Computed values

crystal; space group; system; functional; remark; surface energy [J/m²]
(001)-oriented Au2CuSn4 surface; #12; 5.9 Å film; HSE; doubtful: it includes the strain energy of another functional's geometry; 0.47
(11-20)-oriented Ga4BP4Sb surface; #160; 5.7 Å film; LDA; doubtful: it includes the strain energy of another functional's geometry; 0.63
(001)-oriented Ti3TaMo8 surface; #71; 4.8 Å film; r²SCAN; -; 3.77
Y4Ir2Pd; R-3m; (10-11) surface, 8.2 Å film; optB88-vdW; doubtful: it includes the strain energy of another functional's geometry; 1.49
(001)-oriented IrAg2Zn8 surface; #71; 11.3 Å film; OFR2; doubtful: it includes the strain energy of another functional's geometry; 1.04
CoPt; P4/nmm; (110) surface, 7.6 Å film; MEAM (force field); -; 2.23
(001)-oriented Y4CoPd surface; #15; 7.6 Å film; GGA-PBEsol; -; 1.08
CaVGe3; P63/mmc; (10-10) surface, 10.6 Å film; r²SCAN; -; 0.97